Formula	System	Functional	Remark	Core-level Co 2p3/2 binding-energy shift (relative to the substrate's own line) [eV]
adsorbate-free Co (0001) facet	surface Co atom (bonded to H and 9 Co; level with the adsorbate-free surface's top heavy atom; one of 2 alike) beside the adsorbed product of the step OMe* → H2C=O* + H* (earlier: OMe is adsorbed alone), coverage 1.19 per nm²	PBEsol ΔSCF on r2SCAN+rVV10 geometries	the product may have lower forms; about the mean of a spin-split line	-0.20